We ran revPBE+D3(BJ) on ordered KBr<sub>0.75</sub>Cl<sub>0.25</sub> in Pm-3m, No. 221 (remark: doubtful: it includes the strain energy of another functional's geometry) and found that its excess enthalpy over a mechanical mixture of Fm-3m KCl and Fm-3m KBr is 7.208 meV per atom. We ran HSE03 on K4BrCl3 in Pm-3m (remark: doubtful: it includes the strain energy of another functional's geometry) and found that its excess enthalpy over a mechanical mixture of Fm-3m KCl and Fm-3m KBr is 7.338 meV per atom.